Computed values

HSE06 on r2SCAN geometries predicts that an In atom (neighbours O at 2.13, 2.14, 2.16, 2.20, 2.31 and 2.43 Å; nearest metal Zn at 3.11 Å; 4.53 Å from the defect) at an O vacancy (charge +1; the missing O was bonded to 3 In and 1 Zn; nearest metals In at 2.1 Å, In at 2.5 Å, Zn at 2.6 Å, In at 2.9 Å and Zn at 3.4 Å) in amorphous In-Zn mixed oxide with a molar In-to-Zn ratio of 1:1 (remark: a learned potential made the glass; it may ionize in a larger cell; this form is never the stable one in HSE06) has a net s spin on the atom (in its PAW sphere) of 0.004 electrons, a net p spin on the atom (in its PAW sphere) of 0.002 electrons and a net d spin on the atom (in its PAW sphere) of 0.001 electrons.

HSE06 on r2SCAN geometries gives an O atom (neighbours Ga at 1.84 Å (which has 3 O), Ga at 1.88 Å (4 O), Ga at 2.01 Å (5 O); 3.0 Å from the defect) at an O vacancy (charge +1; the missing O was bonded to 3 Ga; nearest metals Ga at 2.0 Å, Ga at 2.1 Å, Ga at 2.4 Å, Ga at 2.8 Å and Ga at 3.3 Å) in amorphous In-Ga mixed oxide with a molar In-to-Ga ratio of 1:2 (remark: a learned potential made the glass; this form is never the stable one in HSE06) a net s spin on the atom (in its PAW sphere) of 0.005 electrons and a net p spin on the atom (in its PAW sphere) of 0.038 electrons.

HSE06 on r2SCAN geometries predicts that a Ga atom (neighbours O at 1.81, 1.82 and 1.90 Å; nearest metal Zn at 2.72 Å; 1.73 Å from the defect) with the most spin in its sphere at an O vacancy holding one H (charge 0; as H on metal; the missing O was bonded to 2 Ga and 2 Zn; nearest metals Ga at 1.6 Å, Ga at 1.7 Å, Zn at 2.1 Å, Zn at 2.4 Å and Zn at 2.9 Å) in amorphous Ga-Zn oxide (Ga:Zn = 1:1) (remark: a learned potential made the glass; this form is never the stable one in HSE06) has a net s spin on the atom (in its PAW sphere) of 0.043 electrons, a net p spin on the atom (in its PAW sphere) of 0.055 electrons and a net d spin on the atom (in its PAW sphere) of 0.013 electrons.

r2SCAN gives an In atom (neighbours O at 2.05, 2.10, 2.11, 2.18 and 2.38 Å; nearest metal In at 3.10 Å; 3.86 Å from the defect) at an O vacancy (charge +1; the missing O was bonded to 2 In and 1 Ga; nearest metals In at 1.8 Å, In at 2.1 Å, Ga at 2.3 Å, In at 3.0 Å and Ga at 3.4 Å) in amorphous In-Ga-Zn oxide (In:Ga:Zn = 3:2:1) (remark: a learned potential made the glass; it may ionize in a larger cell; this form is never the stable one in HSE06) a net s spin on the atom (in its PAW sphere) of 0.002 electrons, a net p spin on the atom (in its PAW sphere) of 0.000 electrons and a net d spin on the atom (in its PAW sphere) of 0.000 electrons.